Simulation summary

formula & case & functional & remark & isotropic hyperfine coupling constant of ¹⁷⁷Hf [MHz] & ¹⁷⁷Hf anisotropic hyperfine parameter b (A∥ = a + 2b) [MHz] \\
\hline
baddeleyite-type hafnium dioxide & Al–Nb complex (Al$_\text{Hf}$–Nb$_\text{Hf}$), charge +1, spin 1/2, about C1 symmetry, nucleus: Hf with 7 O at 2.03 to 2.32 Å, 2.32 Å from the atom with the most spin & r2SCAN on HSE06 geometries & a lower, rearranged state exists; the isotropic part lacks core polarization & -13.9 & -0.74 \\